Simulation summary

amorphous In-Ga-Zn oxide (In:Ga:Zn = 4:1:1), defect-free; r2SCAN ΔSCF (remark: such values missed their lab check; a learned potential made the glass); shift of the mean binding-energy separation EB(O 1s) − EB(Ga 2p) from its crystalline β-Ga₂O₃ value, mean of 7 quenched samples -0.44 eV; minimum over 7 quenched samples of the shift in mean BE(O 1s) − BE(Ga 2p) from crystalline β-Ga₂O₃ -0.57 eV; Δ(mean ΔBE O 1s − Ga 2p) vs crystalline β-Ga₂O₃, highest among 7 quenched samples -0.32 eV; sample-to-sample variation (1σ) of the shift in the average O 1s minus Ga 2p binding-energy separation for 7 quenched samples 0.08 eV; Δ⟨BE(O 1s) − BE(In 3d)⟩ vs crystalline In₂O₃, mean of 7 quenched samples 0.00 eV; shift in mean EB(O 1s) − EB(In 3d) with respect to crystalline In₂O₃, lowest of 7 quenched samples -0.09 eV
amorphous gallium zinc oxide with an atomic Ga:Zn ratio of 5:1, quenched, defect-free, sample ID 5; r2SCAN ΔSCF (remark: such values missed their lab check; a learned potential made the glass); Δ[EB(O 1s) − EB(Ga 2p)] (mean binding energies, relative to crystalline β-Ga₂O₃) -0.09 eV; change in mean BE(O 1s) − mean BE(Zn 2p) vs. crystalline ZnO 0.03 eV